First-principles data

tungsten trioxide in Pbcm, no. 57, element: Li / the filling of voids (r²SCAN) / lithium atoms accommodated per host formula unit: 0.12
Y-Hf-Re compound YHfRe4 in P63mc, no. 186, (10-10) face / r2SCAN / γ_surf: 2.56 J m-2
wurtzite-derived β-copper gallium oxide / r²SCAN+rVV10 / ρ: 5.92 g/cc / E_compound − E_competing phases: 181 meV per atom / energy of cohesion: 4.59 eV/atom; vs lab value: CuGaO2 (R-3m): density 6.034 g/cm³ (X-ray)
Na-La-Th compound Na2La2Th5 in P-3m1, no. 164, face: (0 0 1) / r²SCAN+rVV10 / area-weighted mean surface energy from the Wulff construction: 0.58 J m-2 / fraction of the Wulff shape covered by the predominant {hkl} family: 60 % / flatness of the equilibrium crystal shape: 3.13 / elongation ratio of the Wulff shape: 1 / sphericity Ψ of the equilibrium particle shape: 0.73 / formation energy of a 5 nm nanoparticle: 0.226 eV/atom
gadolinium molybdenum nitride GdMoN3 in C2/c, no. 15 / r2SCAN / rigidity modulus: 40 GPa / modulus of elasticity: 101 GPa
KCa4Y3ZrSb3Se4Cl in P4/nmm, no. 129 / LDA / rigidity modulus: 31 GPa / modulus of elasticity: 79 GPa
ordered Ba0.5Sr1.5GaNbO6 in Ibam, no. 72, neutral O monovacancy / r2SCAN / change in net spin moment caused by a single vacancy: 0.00 Bohr magnetons
Zr-Ni-In compound ZrNi4In in F-43m, no. 216, (100) face / RPBE / O adsorption energy (RPBE): -0.78 eV
CuPS in Pnma / r2SCAN / atomic volume: 17.3 Å³ per atom
NaY4GaS4 in I4/m, (310) surface / PBEsol / γ_surf: 0.67 J m-2
titanium tantalum sulfide TiTa2S6 in P63/mcm, no. 193 / r2SCAN / ρ: 5.42 g/cc / E_compound − E_competing phases: 66 meV per atom / energy of cohesion: 5.50 eV/atom / density of states at the Fermi level: 0.28 per eV per atom
magnesium rhodium copper antimonide Mg2RhCuSb2 in I-42d, no. 122, (102) face / r²SCAN+rVV10 / γ_surf: 1.17 J m-2
YInAl2O6 in Pmc21 / r2SCAN / enthalpy of formation: -3.08 eV/atom
rubidium bismuth vanadium oxide Rb3Bi2V3O12 in C2/c, no. 15 / HSE06 / calculated Eg (direct): 4.26 eV / calculated Eg (with SOC): 3.88 eV
Sc2Ga4O9 in P63/mcm, (11-20) surface / r2SCAN / γ_surf: 1.30 J m-2
Sn2GeO6 in P-421m, no. 113 / r2SCAN / ρ: 6.72 g/cc / E_compound − E_competing phases: 37 meV per atom / energy of cohesion: 4.86 eV/atom
ordered TiGe0.5Si1.5 in C2, no. 5 / r2SCAN / rigidity modulus: 115 GPa / modulus of elasticity: 271 GPa
Zr4ON3 in Pm-3m, no. 221 / PBEsol / net magnetization: 0.00 μB/atom
indium tin iodide InSn2I5 in Cmcm, no. 63 / r2SCAN / enthalpy of formation: -0.49 eV/atom
Zn6As3Br2Cl in I212121 / r²SCAN+rVV10 / atomic volume: 23.9 Å³ per atom
nickel tungsten oxide Ni3W7O20 in Cmmm, no. 65 / r2SCAN / largest site-resolved magnetic moment: 1.55 Bohr magnetons / magnetisation μ0M: 0.00 T / energetic preference for ferromagnetism over the lowest-lying alternative ordering: -15 meV per magnetic atom
Mn-Pd-In compound MnPd4In in P21/m, no. 11 / r2SCAN / rigidity modulus: 45 GPa / modulus of elasticity: 124 GPa
zinc iron tantalum nitride Zn3FeTa2N6 in P21, no. 4 / r2SCAN / bulk modulus B0: 154 GPa
Sr3ONF in Pnma, no. 62 / a calculation of effective masses (r²SCAN on HSE06's structure, without spin-orbit coupling) (remark: or more) / hole effective mass in the heaviest direction: 50 m₀